Calculated properties

## AgMg2AlSe4 (space group I-42m)
DFT-LDA results
ΔH_f: -0.91 eV atom⁻¹